Simulation summary

the aqueous cleavage of the Si-Sb bond of SiF3-SbH2 (a cluster model of antimony-doped silicon) by F⁻, 3 further explicit waters, etchant at 1 mol/L, associative path | ωB97M-V/C-PCM//B3LYP-D4 (remark: this method missed its lab check; the change with temperature is unreliable; rough, as its top isn't a saddle) | log10 of the reaction rate per bond in 1/s from the Eyring equation at 80 °C with 1 M etchant 5.0
CCHCHCHC(ads) on O-precovered Ir(111) with an O areal density of 5.8 × 10^14 cm⁻², 1.03 nm² cell | rev-vdW-DF2 (remark: this method missed its lab check on clean surfaces; the layer rearranges into a higher form than its reference, and a lower one may exist) | formation energy (reference species: CH4(g), H2(g)) 5.45 eV | change in adsorbate binding energy from the clean surface (positive = weakened, negative = strengthened) 1.11 eV
amorphous multicomponent oxide with In, Ga and Zn cations in a mole ratio of 10:1:1, In atom (bonded to 7 O at 2.10 to 2.56 Å), defect-free, quenched sample 6 | r²SCAN with semicore states (remark: such values missed their lab check, which had only other elements; a learned potential made the glass) | ¹¹⁵In NQCC (C_Q) -215 MHz
Sn_Ga defect near the interface between amorphous Al2O3 and the amorphous InGa3Zn2O8 beneath it, 1.1 Å into the amorphous InGa3Zn2O8 from interface 1, at a site bonded to 4 O, Fermi level at the VBM of amorphous InGa3Zn2O8, against grey Sn and α-Ga | HISS (remark: one site in one model; a hybrid's energy for a metal is a doubtful reference; not checked against measurements) | defect formation energy in charge state +1 -1.92 eV